| Crystal | Space group | Case | Theory | Remark | Isotropic component of the boron-11 hyperfine interaction [MHz] | b(¹¹B) (A∥ = a + 2b) [MHz] |
|---|---|---|---|---|---|---|
| boron nitride | F-43m, No. 216 | (V(N) + Be(B)) complex, charge +1, spin 1/2, about C3v symmetry, nucleus: B with 4 N at 1.55 to 1.57 Å, 2.57 Å from the atom with the most spin, mean of 3 alike, the higher in isotropic coupling's size of 2 such | r2SCAN on HSE06 geometries | in a test radical the isotropic part was over 25% off the all-electron value | 3.76 | 0.75 |